LDA run on trigonal La-Cd-Hg compound La3Cd2Hg [P-3m1] (remark: doubtful: it includes the strain energy of another functional's geometry) finished: alloy formation enthalpy from the Pm-3m parent compounds LaCd and LaHg = 0.123 meV atom⁻¹
WC run on trigonal La-Cd-Hg compound La3CdHg2 [P-3m1] (remark: doubtful: it includes the strain energy of another functional's geometry) finished: alloy formation enthalpy from the Pm-3m parent compounds LaCd and LaHg = 1.307 meV atom⁻¹